Computed values

Calculations on EuCu2Al in C2/m with DFT (PBEsol) yield a magnetic moment of 1.7 μB/atom.
Calculations on Rh7Ni2 in P-31m with r²SCAN+rVV10 yield a magnetic moment of 0.5 μB/atom.
Calculations on Co2Ir2Ru in #166 with DFT (PBEsol) yield a magnetic moment of 0.5 μB/atom.
With r2SCAN meta-GGA, we obtain for the (110) surface of Fe4CoSi in P4/mmm (7.9 Å film) a magnetic moment of 2.0 μB/atom.
Calculations on the (10-10) surface plane of Co4IrPt in #164 (6.8 Å film) with r2SCAN meta-GGA yield a magnetic moment of 1.5 μB/atom.
With HSE06 hybrid DFT, we obtain for the (001) surface plane of Gd2O5Zr in #63 (5.4 Å film) a magnetic moment of 1.8 μB/atom.
Calculations on CoPdPt2 in #123 with HSE06 hybrid DFT yield a magnetic moment of 0.8 μB/atom.
With MS-B86bl, we obtain for a (110) slab of Al5Ni (about 8 Å thick, with Co for the outermost Al) a magnetic moment of 0.6 μB/atom.
With HISS, we obtain for the (11-20) surface of RbCoBiCl6 in P312 (13.4 Å film) a magnetic moment of 0.3 μB/atom.
Calculations on Cl2CrF4La in #139 with PBEsol+U yield a magnetic moment of 0.4 μB/atom.
Calculations on the (101) surface plane of Co2Sb2Sr in #139 (8.0 Å film) with r2SCAN meta-GGA yield a magnetic moment of 0.7 μB/atom.
With DFT (PBEsol), we obtain for the (110) surface plane of Mn2NbV in #123 (8.3 Å film) (remark: doubtful) a magnetic moment of 0.2 μB/atom.
With HSE06 hybrid DFT, we obtain for the (110) surface plane of Ni5Pt in #123 (3.6 Å film) (remark: doubtful: the run may have ended in a false, metastable or unconverged electronic or spin state) a magnetic moment of 0.8 μB/atom.
With r2SCAN meta-GGA, we obtain for the (001) surface plane of MnPd8V2 in #12 (11.7 Å film) a magnetic moment of 0.8 μB/atom.
Calculations on HfCrP in Pnma with HSE06 hybrid DFT yield a magnetic moment of 1.0 μB/atom.
With PBEsol+U+SOC, we obtain for a (10-10) slab of Cd2Pr (about 9 Å thick, with Li for the outermost Cd) a magnetic moment of 0.8 μB/atom.